Relaxed structures from a DFT study of these cases:
- a Si dangling bond (backed by three Si, a centre of the Pb family) with added OH near the interface of SiO2 on Si0.75Ge0.25(110) strained to Si
- a Si dangling bond (backed by three Si, a centre of the Pb family) near the interface of SiO2 on Si0.75Ge0.25(110) strained to Si

They can include metastable forms and reference structures, such as a clean host or a free molecule. Learned potentials proposed many of the starting structures, and made any amorphous part.

A periodic cell (Ge24H6O74Si128), relaxed in r2SCAN:
232
Lattice="10.8886 0 0 0 11.5491 0 -0.1192 0.8476 31.2664" pbc="T T T"
Si 1.514 4.106 0.542
Si 1.497 0.331 0.614
Si 7.938 2.168 0.629
Si 7.973 6.086 0.629
Si 2.868 6.047 0.675
Si 1.468 7.909 0.65
Si 2.731 9.891 0.7
Si 6.637 0.222 0.846
Si 2.904 2.211 0.767
Si 6.689 4.142 0.832
Si 6.718 8.044 0.839
Si 8.08 9.944 0.801
Si 0.01 0.311 2.502
Si 9.501 2.209 2.451
Si 0.024 4.128 2.451
Si 9.501 6.032 2.461
Ge 0.021 7.959 2.569
Si 9.546 9.932 2.616
Si 4.034 6.056 2.709
Si 3.993 9.913 2.689
Si 5.352 0.255 2.776
Si 4.05 2.189 2.781
Ge 5.407 4.13 2.805
Ge 5.4 8.003 2.79
Si 1.243 0.277 4.538
Si 8.165 2.2 4.46
Si 1.289 4.166 4.485
Si 8.205 6.05 4.49
Si 6.789 0.296 4.611
Ge 2.618 2.206 4.639
Si 2.672 6.053 4.599
Si 1.304 7.95 4.607
Ge 2.649 9.908 4.631
Ge 8.189 9.91 4.597
Si 6.861 4.135 4.654
Si 6.829 7.953 4.667
Si 10.855 0.251 6.506
Ge 9.47 2.175 6.476
Ge -0.017 4.156 6.489
Si 4.085 6.048 6.501
Si 9.5 6.093 6.462
Si -0.022 7.985 6.547
Si 5.462 0.263 6.554
Ge 4.08 2.213 6.584
Si 5.474 4.15 6.551
Si 5.438 7.977 6.566
Si 4.085 9.905 6.558
Si 9.515 9.895 6.575
Ge 8.127 6.067 8.421
Ge 1.348 0.273 8.469
Si 6.794 0.271 8.484
Si 2.705 2.226 8.524
Si 8.129 2.195 8.464
Si 1.338 4.112 8.475
Si 6.778 4.107 8.489
Ge 2.721 6.055 8.47
Si 1.341 8.001 8.474
Si 6.752 8.011 8.521
Si 2.741 9.88 8.497
Si 8.149 9.903 8.493
Si 9.492 2.192 10.39
Si -0.009 4.091 10.404
Si 4.079 6.09 10.428
Ge 9.547 6.068 10.397
Si 0.022 8.024 10.43
Si 9.517 9.904 10.411
Si -0.03 11.824 10.438
Ge 5.41 11.82 10.44
Si 4.016 2.206 10.456
Ge 5.421 4.13 10.456
Si 5.433 7.992 10.476
Si 4.038 9.868 10.466
Si 8.138 2.196 12.321
Si 1.321 4.106 12.346
Si 2.682 2.193 12.383
Si 6.788 4.1 12.41
Ge 2.679 6.069 12.352
Ge 8.141 6.059 12.385
Si 1.31 8.025 12.408
Si 6.749 7.997 12.434
Si 2.712 9.904 12.418
Ge 8.168 9.904 12.385
Si 1.347 11.81 12.362
Si 6.781 11.838 12.397
Si 4.065 2.18 14.284
Ge 9.523 2.222 14.255
Si 5.433 4.08 14.329
Si 0.012 4.157 14.293
Ge 4.102 6.071 14.332
Si 9.534 6.068 14.312
Si 5.422 11.831 14.317
Si -0.026 7.987 14.358
Si 5.432 8.034 14.395
Si 4.038 9.924 14.389
Si 9.487 9.873 14.378
Ge 0.022 11.787 14.358
Si 1.466 4.1 16.146
Si 2.799 2.173 16.245
Ge 8.093 6.051 16.214
Ge 8.203 2.198 16.275
Si 6.738 4.094 16.274
Si 2.732 6.04 16.269
Si 8.069 9.914 16.259
Si 6.749 11.839 16.255
Si 1.364 11.858 16.347
Ge 1.313 7.981 16.365
Si 6.698 8.016 16.392
Si 2.719 9.93 16.378
Si 0.202 4.191 18.067
Si 9.538 5.949 18.078
Si 4.095 2.18 18.231
Si 9.669 2.327 18.188
Si 5.437 4.111 18.249
Si 4.039 6.002 18.209
Si 9.401 9.976 18.164
Si 5.453 11.81 18.221
Si 10.673 7.993 18.256
Si -0.035 11.806 18.271
Si 5.294 7.955 18.369
Si 4.005 9.983 18.386
O 8.633 2.762 19.397
O 8.617 5.513 19.38
O 3.074 2.054 19.529
O 1.12 4.278 19.477
O 6.448 11.746 19.535
H 2.353 2.696 19.604
O 6.392 4.125 19.604
O 3.098 6.02 19.567
O 8.529 10.107 19.564
O 0.799 11.53 19.662
O 6.106 7.681 19.801
O 3.12 10.272 19.756
Si 7.969 4.138 19.95
Si 1.922 5.343 20.433
Si 0.283 7.934 20.539
Si 7.431 10.87 20.468
Si 1.779 10.644 20.601
O 0.967 6.516 20.988
O 1.123 9.228 21.041
H 9.849 7.983 21.19
Si 6.114 8.201 21.328
O 6.649 9.728 21.308
O 8.274 4.133 21.511
O 8.096 11.902 21.519
O 2.518 4.515 21.672
O 4.632 8.226 22
O 1.977 11.47 21.965
O 6.994 7.225 22.298
O 3.123 2.112 22.635
O 4.972 4.003 22.583
Si 3.379 3.701 22.75
Si 7.712 0.848 23.011
O 6.622 2.03 23.011
Si 8.74 4.613 22.96
O 9.197 6.175 23.021
Si 2.103 0.984 23.173
O 9.988 3.734 23.459
Si 8.11 7.289 23.49
O 0.723 1.698 23.639
Si 6.1 3.43 23.612
Si 4.452 8.346 23.608
O 8.425 8.883 23.663
O 9.046 1.29 23.78
O 7.388 4.387 23.846
O 7.027 11.18 23.791
O 3.206 9.282 23.984
Si 10.229 2.302 24.183
O 4.135 6.871 24.219
O 5.826 8.939 24.245
O 2.951 4.095 24.273
Si 7.234 9.726 24.416
O 2.686 11.777 24.486
H 0.366 9.204 24.836
O 0.784 10.068 24.836
Si 2.382 10.262 24.979
O 5.35 3.284 25.051
O 7.834 6.865 25.052
Si 3.905 3.819 25.564
O 10.143 2.546 25.79
Si 3.627 6.71 25.754
O 2.023 6.976 25.852
O 7.593 9.934 25.979
O 10.305 7.174 26.114
O 9.091 4.897 26.334
O 4.018 5.248 26.327
Si 8.825 6.492 26.282
H 6.684 0.725 26.49
O 3.259 2.701 26.518
O 2.859 10.016 26.513
O 4.392 7.858 26.584
Si 0.818 7.046 26.926
Si 9.475 3.451 26.953
Si 6.771 10.907 27
O 5.304 10.298 27.192
Si 4.076 9.283 27.287
O 8.135 2.813 27.615
O 8.157 7.055 27.637
O 1.379 1.319 27.79
Si 2.655 2.292 27.946
O 0.885 5.763 27.878
O 1.017 8.311 27.897
O 10.481 3.594 28.218
O 7.48 10.893 28.454
O 9.869 12.044 28.546
O 2.181 3.638 28.722
O 9.687 9.442 28.708
O 3.748 1.496 28.84
Si 0.799 4.473 28.824
O 3.858 8.892 28.847
O 7.391 4.966 28.921
Si 7.461 3.367 28.983
Si 7.439 6.565 28.992
Si 0.543 12.137 28.959
O 5.937 2.854 29.068
O 5.933 7.162 29.08
Si 0.361 9.195 29.061
O 1.116 10.629 29.129
Si 8.938 10.827 29.093
Si 4.774 7.999 29.848
Si 4.81 2.076 29.912
O 8.314 2.92 30.301
O 8.33 6.994 30.291
O 0.664 1.347 30.389
O 0.555 4.884 30.37
O 0.478 8.527 30.526
O 3.794 6.987 30.653
O 8.875 10.919 30.701
O 5.528 0.916 30.778
H 3.559 10.755 30.829
O 4.007 3.062 30.913
O 5.518 9.014 30.861
H 5.595 5.038 30.982

A periodic cell (Ge24H6O74Si128), relaxed in r2SCAN:
232
Lattice="10.8886 0 0 0 11.5491 0 -0.1192 0.8476 31.2664" pbc="T T T"
Si 1.518 4.097 0.543
Si 1.503 0.324 0.615
Si 7.943 2.161 0.628
Si 7.975 6.077 0.627
Si 1.472 7.901 0.648
Si 2.872 6.039 0.673
Si 2.735 9.883 0.7
Si 6.645 0.214 0.85
Si 2.91 2.204 0.77
Si 6.691 4.133 0.832
Si 6.721 8.036 0.836
Si 8.086 9.934 0.801
Si 0.014 0.303 2.502
Si 9.504 2.201 2.451
Si 0.029 4.12 2.453
Si 9.504 6.023 2.46
Ge 0.024 7.95 2.567
Si 9.55 9.924 2.617
Si 4.037 6.047 2.707
Si 3.998 9.904 2.689
Si 5.358 0.247 2.779
Si 4.054 2.18 2.786
Ge 5.411 4.121 2.807
Ge 5.404 7.994 2.788
Si 1.246 0.269 4.539
Si 8.169 2.192 4.461
Si 1.293 4.157 4.488
Si 8.209 6.041 4.49
Si 6.793 0.287 4.614
Ge 2.622 2.197 4.644
Si 2.676 6.045 4.599
Si 1.307 7.941 4.606
Ge 2.652 9.9 4.631
Ge 8.193 9.902 4.598
Si 6.864 4.127 4.655
Si 6.832 7.944 4.666
Si 10.858 0.242 6.507
Ge 9.474 2.167 6.477
Ge -0.013 4.147 6.493
Si 4.087 6.039 6.501
Si 9.504 6.084 6.463
Si -0.019 7.976 6.547
Si 5.465 0.254 6.557
Ge 4.083 2.205 6.591
Si 5.477 4.141 6.553
Si 5.441 7.968 6.566
Si 4.088 9.895 6.559
Si 9.519 9.886 6.577
Ge 8.13 6.058 8.422
Ge 1.351 0.263 8.471
Si 6.796 0.262 8.487
Si 2.708 2.216 8.532
Si 8.132 2.186 8.465
Si 1.341 4.103 8.48
Si 6.78 4.098 8.491
Ge 2.724 6.046 8.471
Si 1.344 7.991 8.475
Si 6.755 8.001 8.521
Si 2.744 9.87 8.498
Si 8.152 9.894 8.495
Si 9.494 2.183 10.392
Si -0.006 4.081 10.411
Si 4.082 6.079 10.429
Ge 9.549 6.057 10.399
Si 0.023 8.014 10.431
Si 9.519 9.895 10.412
Si -0.028 11.815 10.438
Ge 5.412 11.81 10.444
Si 4.017 2.197 10.468
Ge 5.423 4.119 10.459
Si 5.436 7.981 10.477
Si 4.042 9.858 10.467
Si 8.141 2.186 12.323
Si 2.685 2.182 12.4
Si 1.323 4.095 12.357
Si 6.789 4.088 12.414
Ge 8.143 6.047 12.388
Ge 2.682 6.057 12.352
Si 1.313 8.013 12.408
Si 6.751 7.986 12.435
Si 2.712 9.895 12.415
Ge 8.17 9.893 12.387
Si 1.348 11.8 12.363
Si 6.782 11.829 12.401
Si 4.064 2.167 14.311
Ge 9.528 2.212 14.256
Si 0.018 4.145 14.309
Si 5.432 4.068 14.334
Ge 4.102 6.058 14.332
Si 9.536 6.056 14.315
Si 5.424 11.819 14.322
Si -0.021 7.973 14.358
Si 5.427 8.025 14.39
Si 4.035 9.914 14.386
Si 9.493 9.858 14.376
Ge 0.024 11.776 14.358
Si 1.466 4.089 16.173
Ge 8.079 6.05 16.203
Si 6.765 11.82 16.25
Si 2.796 2.16 16.279
Ge 8.207 2.188 16.273
Si 6.742 4.083 16.273
Si 2.735 6.027 16.268
Si 8.077 9.893 16.256
Si 1.362 11.845 16.349
Ge 1.313 7.965 16.369
Si 6.686 8.009 16.387
Si 2.716 9.916 16.375
Si 0.186 4.193 18.085
Si 9.52 5.941 18.059
Si 4.118 2.158 18.25
Si 9.667 2.322 18.186
Si 5.445 4.096 18.249
Si 4.034 5.978 18.212
Si 9.409 9.959 18.162
Si 5.467 11.783 18.209
Si 10.675 7.972 18.264
Si -0.043 11.803 18.264
Si 5.288 7.934 18.37
Si 4.006 9.966 18.377
O 8.621 2.749 19.391
O 8.602 5.506 19.367
O 3.037 2.128 19.505
O 0.992 4.369 19.525
O 6.441 11.724 19.543
O 6.386 4.112 19.616
O 3.085 5.983 19.558
O 8.531 10.092 19.559
O 3.114 10.269 19.746
O 0.794 11.529 19.651
O 6.111 7.673 19.798
Si 7.968 4.129 19.945
H 3.33 1.945 20.407
Si 1.9 5.346 20.444
Si 7.439 10.854 20.466
Si 0.283 7.929 20.553
Si 1.767 10.636 20.583
O 1.015 6.559 21.044
O 1.097 9.243 21.048
H 9.842 7.972 21.19
Si 6.12 8.189 21.325
O 6.662 9.714 21.316
O 8.285 4.127 21.505
O 8.104 11.891 21.512
O 2.516 4.539 21.691
O 1.998 11.481 21.935
O 4.637 8.221 21.994
O 6.996 7.212 22.299
O 3.124 2.118 22.535
O 4.977 3.996 22.587
Si 3.38 3.713 22.744
Si 7.728 0.841 23.003
O 6.631 2.022 23.003
Si 8.753 4.608 22.952
O 9.206 6.17 23.017
Si 2.116 0.993 23.143
O 10.004 3.734 23.454
Si 8.115 7.28 23.487
O 0.748 1.708 23.631
Si 6.114 3.422 23.61
Si 4.457 8.345 23.6
O 8.431 8.874 23.658
O 9.067 1.288 23.762
O 7.401 4.377 23.841
O 7.044 11.178 23.793
O 3.216 9.289 23.973
Si 10.244 2.302 24.174
O 4.131 6.869 24.21
O 5.831 8.937 24.241
O 2.952 4.032 24.279
Si 7.242 9.719 24.411
O 2.733 11.799 24.447
H 0.378 9.268 24.821
O 0.808 10.125 24.814
O 7.837 6.856 25.048
Si 2.41 10.29 24.961
O 5.367 3.272 25.05
Si 3.921 3.798 25.569
Si 3.624 6.704 25.745
O 10.151 2.54 25.783
O 2.019 6.959 25.844
O 7.604 9.923 25.974
O 10.304 7.168 26.116
O 9.095 4.889 26.329
O 4.022 5.239 26.308
Si 8.826 6.484 26.28
O 3.288 2.685 26.534
O 2.878 10.036 26.497
H 6.697 12.263 26.488
O 4.382 7.855 26.576
Si 9.482 3.444 26.949
Si 0.82 7.041 26.923
Si 6.784 10.896 26.998
O 5.318 10.285 27.188
Si 4.081 9.283 27.279
O 8.143 2.805 27.612
O 8.154 7.044 27.634
O 1.385 1.317 27.789
O 0.887 5.766 27.887
O 1.029 8.315 27.881
Si 2.663 2.285 27.955
O 10.49 3.589 28.211
O 7.49 10.882 28.452
O 9.876 12.037 28.547
O 2.189 3.638 28.719
O 9.699 9.434 28.705
Si 0.804 4.469 28.824
O 3.86 8.892 28.839
O 3.745 1.484 28.856
O 7.385 4.955 28.914
Si 7.464 3.357 28.979
Si 7.435 6.555 28.988
Si 0.55 12.133 28.959
O 5.942 2.836 29.065
O 5.93 7.155 29.073
Si 0.374 9.19 29.054
O 1.127 10.625 29.125
Si 8.948 10.818 29.094
Si 4.774 7.996 29.842
Si 4.816 2.066 29.918
O 8.318 2.915 30.299
O 8.327 6.981 30.287
O 0.672 1.341 30.388
O 0.558 4.871 30.372
O 0.494 8.517 30.516
O 3.791 6.985 30.646
O 8.882 10.907 30.701
O 5.533 0.905 30.783
H 3.563 10.746 30.829
O 4.017 3.057 30.918
O 5.522 9.007 30.855
H 5.598 5.031 30.982

A periodic cell (Ge24H6O74Si128), relaxed in r2SCAN:
232
Lattice="10.8886 0 0 0 11.5491 0 -0.1192 0.8476 31.2664" pbc="T T T"
Si 1.513 4.103 0.543
Si 1.497 0.328 0.613
Si 7.938 2.165 0.63
Si 7.973 6.083 0.629
Si 1.467 7.906 0.65
Si 2.867 6.043 0.675
Si 2.731 9.888 0.699
Si 6.637 0.22 0.849
Si 2.903 2.208 0.768
Si 6.689 4.14 0.832
Si 6.718 8.041 0.838
Si 8.08 9.941 0.801
Si 0.01 0.308 2.501
Si 9.501 2.207 2.451
Si 0.024 4.125 2.453
Si 9.501 6.03 2.461
Ge 0.021 7.956 2.569
Si 9.546 9.929 2.615
Si 4.033 6.053 2.708
Si 3.993 9.91 2.688
Si 5.352 0.253 2.778
Si 4.05 2.186 2.783
Ge 5.407 4.128 2.804
Ge 5.4 8 2.789
Si 1.243 0.275 4.537
Si 8.166 2.198 4.46
Si 1.29 4.164 4.487
Si 8.205 6.048 4.489
Si 6.79 0.294 4.612
Ge 2.618 2.204 4.64
Si 2.672 6.051 4.599
Si 1.304 7.948 4.607
Ge 2.649 9.906 4.63
Ge 8.189 9.908 4.596
Si 6.861 4.133 4.653
Si 6.829 7.95 4.666
Si 10.855 0.249 6.503
Ge 9.471 2.174 6.474
Si 5.474 4.148 6.549
Ge -0.016 4.154 6.491
Si 4.085 6.046 6.501
Si 9.501 6.091 6.461
Si -0.022 7.984 6.546
Si 5.462 0.262 6.554
Ge 4.08 2.212 6.584
Si 5.438 7.975 6.565
Si 4.086 9.903 6.557
Si 9.516 9.893 6.575
Ge 8.128 6.066 8.418
Ge 1.349 0.271 8.464
Si 6.795 0.269 8.485
Si 2.706 2.224 8.524
Si 8.13 2.194 8.463
Si 1.339 4.111 8.478
Si 6.778 4.106 8.487
Ge 2.722 6.053 8.47
Si 1.342 7.999 8.473
Si 6.753 8.009 8.52
Si 2.743 9.878 8.496
Si 8.149 9.901 8.494
Si 9.494 2.191 10.389
Si -0.007 4.09 10.409
Si 4.08 6.088 10.428
Ge 9.548 6.066 10.394
Si 0.023 8.022 10.428
Si 9.518 9.902 10.411
Si -0.03 11.823 10.43
Ge 5.411 11.818 10.44
Si 4.016 2.205 10.457
Ge 5.421 4.128 10.453
Si 5.434 7.99 10.476
Si 4.041 9.866 10.465
Si 8.14 2.196 12.318
Si 2.683 2.191 12.384
Si 1.323 4.106 12.355
Si 6.789 4.098 12.406
Ge 2.683 6.068 12.354
Ge 8.142 6.056 12.382
Si 1.312 8.023 12.405
Si 6.75 7.996 12.433
Si 2.712 9.903 12.414
Ge 8.169 9.901 12.386
Si 1.348 11.808 12.351
Si 6.783 11.837 12.396
Si 4.066 2.174 14.286
Ge 9.526 2.22 14.252
Si 5.431 4.075 14.323
Si 0.016 4.155 14.308
Ge 4.109 6.072 14.332
Si 9.535 6.066 14.308
Ge 0.02 11.784 14.339
Si 5.426 11.827 14.317
Si -0.023 7.984 14.354
Si 5.434 8.041 14.395
Si 4.035 9.924 14.387
Si 9.489 9.87 14.379
Si 2.8 2.169 16.248
Si 1.47 4.097 16.168
Ge 8.07 6.061 16.189
Ge 8.204 2.194 16.268
Si 6.743 4.09 16.26
Si 2.739 6.035 16.267
Si 8.092 9.922 16.278
Si 6.751 11.833 16.256
Si 1.363 11.854 16.322
Ge 1.316 7.973 16.36
Si 6.696 8.03 16.394
Si 2.718 9.925 16.38
Si 9.507 5.948 18.041
Si 0.184 4.215 18.077
Si 4.109 2.185 18.227
Si 9.67 2.338 18.176
Si 5.454 4.101 18.234
Si 4.038 5.974 18.211
Si 10.67 7.971 18.242
Si 9.436 9.98 18.19
Si 5.451 11.796 18.222
Si -0.012 11.835 18.255
Si 5.29 7.934 18.372
Si 4.01 9.962 18.388
O 8.636 2.756 19.392
O 8.604 5.511 19.356
O 3.119 2.318 19.547
O 0.961 4.403 19.532
O 6.454 11.729 19.531
H 2.373 1.712 19.643
O 6.394 4.11 19.599
O 3.106 5.95 19.565
O 8.553 10.111 19.581
O 0.956 11.691 19.604
O 6.107 7.671 19.802
O 3.127 10.239 19.773
Si 7.972 4.135 19.94
Si 1.901 5.354 20.453
Si 0.266 7.94 20.524
Si 7.438 10.864 20.472
Si 1.782 10.669 20.582
O 1.062 6.614 21.033
O 0.991 9.325 20.974
H 9.828 7.937 21.168
Si 6.114 8.193 21.329
O 6.655 9.719 21.307
O 8.284 4.138 21.499
O 8.092 11.901 21.523
O 2.467 4.533 21.711
O 4.631 8.222 21.998
O 1.989 11.48 21.953
O 6.992 7.218 22.302
O 3.107 2.116 22.636
O 4.949 4.006 22.579
Si 3.354 3.709 22.751
Si 7.697 0.849 23.012
O 6.607 2.033 22.998
Si 8.736 4.612 22.955
O 9.197 6.173 23.023
Si 2.094 0.986 23.178
O 9.977 3.729 23.463
Si 8.108 7.286 23.493
O 0.705 1.682 23.635
Si 6.085 3.434 23.599
Si 4.448 8.34 23.606
O 8.418 8.882 23.663
O 9.026 1.291 23.79
O 7.374 4.39 23.827
O 7.01 11.179 23.788
O 3.201 9.277 23.976
Si 10.216 2.297 24.185
O 4.132 6.866 24.219
O 5.82 8.935 24.246
O 2.942 4.085 24.285
Si 7.226 9.726 24.413
O 2.676 11.769 24.483
O 0.779 10.057 24.832
H 0.36 9.195 24.851
O 5.348 3.282 25.045
Si 2.377 10.253 24.976
O 7.833 6.862 25.054
Si 3.905 3.813 25.567
O 10.142 2.54 25.793
Si 3.627 6.704 25.755
O 2.024 6.971 25.856
O 7.588 9.937 25.975
O 10.305 7.168 26.114
O 9.088 4.892 26.334
O 4.021 5.243 26.329
Si 8.825 6.487 26.283
H 6.676 0.726 26.492
O 3.269 2.693 26.525
O 2.858 10.007 26.509
O 4.394 7.853 26.584
Si 0.818 7.041 26.928
Si 9.473 3.447 26.955
Si 6.766 10.907 26.999
O 5.301 10.296 27.193
Si 4.076 9.277 27.285
O 8.133 2.809 27.616
O 8.158 7.05 27.639
O 1.379 1.315 27.789
Si 2.656 2.287 27.949
O 0.884 5.758 27.881
O 1.014 8.308 27.898
O 10.479 3.589 28.22
O 7.478 10.892 28.451
O 9.868 12.041 28.545
O 2.18 3.633 28.724
O 9.685 9.439 28.708
O 3.744 1.489 28.848
Si 0.798 4.468 28.826
O 3.856 8.887 28.846
O 7.388 4.962 28.921
Si 7.458 3.363 28.983
Si 7.438 6.561 28.992
Si 0.542 12.134 28.958
O 5.935 2.849 29.069
O 5.932 7.159 29.079
Si 0.358 9.192 29.061
O 1.115 10.624 29.129
Si 8.937 10.825 29.092
Si 4.773 7.996 29.848
Si 4.809 2.072 29.915
O 8.312 2.917 30.302
O 8.329 6.989 30.291
O 0.664 1.343 30.388
O 0.554 4.878 30.372
O 0.476 8.524 30.527
O 3.793 6.983 30.652
O 8.872 10.917 30.7
O 5.527 0.912 30.781
H 3.559 10.751 30.828
O 4.008 3.061 30.915
O 5.518 9.011 30.86
H 5.596 5.035 30.981

A periodic cell (Ge24H6O74Si128), relaxed in HSE06:
232
Lattice="10.8886 0 0 0 11.5491 0 -0.1192 0.8476 31.2664" pbc="T T T"
Si 1.502 0.325 0.643
Si 1.513 4.098 0.555
Si 7.965 6.082 0.64
Si 7.937 2.17 0.653
Si 2.864 6.043 0.682
Si 1.468 7.905 0.665
Si 2.731 9.885 0.728
Si 2.905 2.208 0.791
Si 6.71 8.039 0.849
Si 8.068 9.941 0.812
Si 6.633 0.226 0.87
Si 6.685 4.14 0.853
Si 0.004 0.307 2.517
Si 9.498 2.207 2.469
Si 0.019 4.125 2.461
Si 9.494 6.026 2.471
Ge 0.014 7.953 2.579
Si 9.54 9.929 2.621
Si 4.027 6.05 2.717
Si 3.992 9.91 2.711
Si 5.349 0.252 2.797
Si 4.051 2.184 2.802
Ge 5.405 4.128 2.826
Ge 5.394 7.997 2.803
Si 1.235 0.272 4.55
Si 8.161 2.196 4.472
Si 1.284 4.165 4.493
Si 8.204 6.046 4.498
Si 6.787 0.293 4.625
Si 2.667 6.05 4.606
Si 1.299 7.945 4.617
Ge 2.643 9.905 4.648
Ge 8.186 9.906 4.604
Ge 2.61 2.202 4.653
Si 6.862 4.133 4.67
Si 6.827 7.946 4.678
Si 10.85 0.244 6.514
Ge 9.466 2.17 6.484
Ge -0.02 4.153 6.498
Si 4.082 6.044 6.504
Si 9.497 6.091 6.467
Si 5.459 0.258 6.565
Ge 4.077 2.21 6.596
Si 5.471 4.147 6.56
Si 5.434 7.972 6.573
Si 10.862 7.982 6.554
Si 4.085 9.899 6.569
Si 9.512 9.89 6.582
Ge 8.122 6.064 8.422
Ge 1.346 0.267 8.473
Si 6.791 0.266 8.491
Si 2.701 2.222 8.536
Si 8.123 2.19 8.468
Si 1.335 4.107 8.483
Si 6.774 4.102 8.494
Ge 2.717 6.051 8.472
Si 1.338 7.998 8.477
Si 6.747 8.008 8.525
Si 2.74 9.873 8.502
Si 8.145 9.899 8.496
Si 9.488 2.187 10.39
Si -0.012 4.083 10.41
Si 4.077 6.087 10.428
Ge 9.546 6.063 10.396
Si 0.018 8.022 10.429
Si 9.513 9.9 10.409
Si -0.037 11.82 10.437
Ge 5.404 11.814 10.444
Si 4.009 2.201 10.469
Ge 5.415 4.124 10.459
Si 5.43 7.987 10.478
Si 4.035 9.86 10.469
Si 8.134 2.192 12.316
Ge 2.673 6.064 12.348
Si 2.675 2.186 12.395
Si 1.317 4.099 12.352
Si 6.784 4.092 12.409
Ge 8.137 6.052 12.382
Si 1.306 8.022 12.403
Si 6.744 7.992 12.433
Si 2.706 9.9 12.412
Ge 8.163 9.898 12.383
Si 1.343 11.803 12.355
Si 6.777 11.835 12.398
Ge 9.525 2.217 14.245
Si 4.058 2.171 14.299
Si 5.423 4.071 14.321
Si 0.014 4.152 14.302
Ge 4.098 6.065 14.325
Si 9.534 6.063 14.305
Si -0.026 7.979 14.35
Ge 0.019 11.778 14.348
Si 5.417 11.825 14.314
Si 5.421 8.034 14.387
Si 4.029 9.92 14.379
Si 9.486 9.861 14.372
Si 1.466 4.094 16.159
Ge 8.07 6.059 16.186
Si 8.068 9.899 16.247
Si 6.759 11.824 16.238
Si 2.792 2.166 16.264
Ge 8.202 2.192 16.261
Si 6.74 4.087 16.25
Si 2.73 6.033 16.262
Si 1.361 11.851 16.334
Ge 1.305 7.971 16.361
Si 6.676 8.018 16.383
Si 2.709 9.922 16.363
Si 9.514 5.944 18.039
Si 0.184 4.202 18.069
Si 9.402 9.972 18.15
Si 4.122 2.164 18.225
Si 9.669 2.33 18.168
Si 5.45 4.098 18.221
Si 4.035 5.975 18.201
Si 10.659 7.979 18.248
Si -0.044 11.812 18.243
Si 5.461 11.783 18.194
Si 5.274 7.94 18.366
Si 3.994 9.972 18.365
O 8.602 5.503 19.344
O 8.635 2.753 19.379
O 3.05 2.146 19.482
O 0.986 4.381 19.507
O 8.533 10.119 19.547
O 6.427 11.716 19.529
O 6.394 4.105 19.581
O 3.099 5.956 19.551
O 0.792 11.543 19.628
O 3.105 10.286 19.73
O 6.088 7.684 19.796
Si 7.971 4.129 19.923
H 3.341 1.959 20.379
Si 1.898 5.347 20.43
Si 0.28 7.935 20.532
Si 7.431 10.861 20.454
Si 1.756 10.649 20.563
O 1.027 6.574 21.012
O 1.088 9.253 21.013
H 9.848 7.972 21.185
Si 6.117 8.196 21.322
O 6.668 9.714 21.3
O 8.274 4.133 21.484
O 8.079 11.902 21.505
O 2.49 4.544 21.69
O 1.966 11.482 21.924
O 4.641 8.233 22
O 6.991 7.221 22.296
O 3.075 2.12 22.523
O 4.944 3.974 22.576
Si 3.347 3.707 22.738
Si 8.724 4.605 22.936
Si 7.704 0.836 23
O 6.609 2.015 23.009
O 9.184 6.163 23.01
Si 2.077 0.992 23.133
O 9.96 3.721 23.451
Si 8.105 7.277 23.488
O 0.709 1.7 23.628
Si 6.085 3.417 23.598
Si 4.457 8.353 23.604
O 8.427 8.868 23.66
O 9.038 1.276 23.768
O 7.364 4.384 23.808
O 7.024 11.165 23.776
O 3.232 9.314 23.973
Si 10.21 2.296 24.175
O 4.104 6.886 24.211
O 5.837 8.921 24.247
O 2.932 4.027 24.274
Si 7.24 9.716 24.407
O 2.704 11.807 24.437
H 0.405 9.241 24.819
O 0.817 10.104 24.825
O 5.347 3.276 25.041
O 7.841 6.853 25.05
Si 2.414 10.298 24.962
Si 3.903 3.801 25.561
Si 3.605 6.71 25.744
O 10.12 2.542 25.781
O 2.003 6.961 25.86
O 7.608 9.939 25.962
O 10.295 7.155 26.141
O 9.071 4.886 26.338
O 4.007 5.244 26.291
Si 8.815 6.48 26.291
H 6.676 0.718 26.479
O 3.276 2.694 26.534
O 2.898 10.052 26.493
O 4.366 7.853 26.579
Si 0.811 7.047 26.944
Si 9.472 3.448 26.957
Si 6.787 10.901 26.989
O 5.335 10.27 27.194
Si 4.087 9.283 27.28
O 8.147 2.811 27.645
O 8.136 7.039 27.642
O 1.395 1.32 27.818
O 0.893 5.786 27.92
O 1.015 8.328 27.89
Si 2.667 2.297 27.962
O 10.499 3.605 28.199
O 7.507 10.901 28.433
O 9.889 12.042 28.575
O 2.19 3.649 28.718
O 9.7 9.446 28.732
Si 0.807 4.476 28.832
O 3.869 8.894 28.839
O 3.76 1.51 28.857
O 7.385 4.961 28.938
Si 7.469 3.366 29.009
Si 7.427 6.557 29.003
Si 0.561 12.133 28.985
O 5.95 2.849 29.101
O 5.921 7.15 29.089
Si 0.373 9.198 29.071
O 1.131 10.626 29.144
Si 8.948 10.83 29.104
Si 4.814 2.082 29.937
Si 4.769 7.997 29.851
O 8.32 2.933 30.33
O 8.313 6.987 30.302
O 0.682 1.333 30.415
O 0.562 4.859 30.383
O 0.499 8.526 30.531
O 3.779 6.997 30.656
O 8.846 10.918 30.706
O 5.521 0.923 30.808
O 4.001 3.063 30.932
O 5.517 9.002 30.867
H 3.562 10.751 30.86
H 5.589 5.031 31.005
